Simulation summary

Formula & Space group & Case & Functional & Result \\
\hline
(0001)-oriented beta-tin nitride surface & P6$_{3}$/m & 5.2-Å-thick slab & DFT-PBEsol & average nearest-neighbor distance ⟨d$_{NN}$⟩ 2.007 angstrom; slab thickness between the outermost nuclei 4.777 angstrom; shortest interatomic contact 1.935 angstrom \\
(010)-oriented ordered In$_{0.75}$Ga$_{0.25}$N surface & Cm & 5.2-Å-thick slab & DFT-PBEsol & average nearest-neighbor distance ⟨d$_{NN}$⟩ 1.998 angstrom; slab thickness between the outermost nuclei 3.722 angstrom; shortest interatomic contact 1.856 angstrom \\
(110)-oriented FeCoB surface & Fmmm & 3.6-Å-thick slab & DFT-PBE & average nearest-neighbor distance ⟨d$_{NN}$⟩ 1.965 angstrom; slab thickness between the outermost nuclei 2.484 angstrom; shortest interatomic contact 1.815 angstrom \\
ordered WSe$_{0.5}$Te$_{1.5}$ & C2/m & nanosheet, thickness of 2 layers & rev-vdW-DF2 & average nearest-neighbor distance ⟨d$_{NN}$⟩ 2.641 angstrom; thickness between the outermost atoms 10.82 angstrom; average interlayer distance d 7.062 angstrom \\
(010)-oriented ordered Hf$_{0.5}$Ti$_{0.5}$O$_{2}$ surface & Pc & 4.7-Å-thick slab & DFT-PBEsol & average nearest-neighbor distance ⟨d$_{NN}$⟩ 1.854 angstrom; slab thickness between the outermost nuclei 4.178 angstrom; shortest interatomic contact 1.813 angstrom \\
indium antimonide & - & slab model of the (110) surface, ~9 Å thick, outermost Sb replaced by P & DFT-PBEsol & average nearest-neighbor distance ⟨d$_{NN}$⟩ 2.634 angstrom; thickness between the outermost atoms 6.775 angstrom; minimum distance d$_{min}$ from a substitution site to any atom in the rest of the slab 2.547 angstrom \\
(110)-oriented TiGeSi surface & F222 & 8.5-Å-thick slab & DFT-PBE & average nearest-neighbor distance ⟨d$_{NN}$⟩ 2.548 angstrom; slab thickness between the outermost nuclei 7.614 angstrom; shortest interatomic contact 2.505 angstrom \\
(100)-oriented Ti$_{4}$NbN$_{5}$ surface & I4/m & 10.2-Å-thick slab & DFT-PBE & average nearest-neighbor distance ⟨d$_{NN}$⟩ 2.037 angstrom; slab thickness between the outermost nuclei 9.470 angstrom; shortest interatomic contact 1.905 angstrom \\
(11$\bar{2}$0)-oriented CdHgSSe surface & P3m1 & 4.3-Å-thick slab & DFT-PBE & average nearest-neighbor distance ⟨d$_{NN}$⟩ 2.514 angstrom; slab thickness between the outermost nuclei 2.728 angstrom; shortest interatomic contact 2.477 angstrom \\
LiRh & P-6m2 & (11-20) surface, 5.3 Å film & DFT-PBEsol & average nearest-neighbor distance ⟨d$_{NN}$⟩ 2.526 angstrom; slab thickness between the outermost nuclei 4.796 angstrom; shortest interatomic contact 2.422 angstrom \\
CdI2-type germanium diiodide & - & nanosheet, 1L & rev-vdW-DF2 & average nearest-neighbor distance ⟨d$_{NN}$⟩ 3.018 angstrom; thickness between the outermost atoms 3.531 angstrom; a-axis length 4.239 angstrom \\
TiFe & - & (110) film, about 12 Å thick, with Cr for the outermost Fe & DFT-PBEsol & average nearest-neighbor distance ⟨d$_{NN}$⟩ 2.521 angstrom; thickness between the outermost atoms 10.39 angstrom; minimum distance d$_{min}$ from a substitution site to any atom in the rest of the slab 2.522 angstrom \\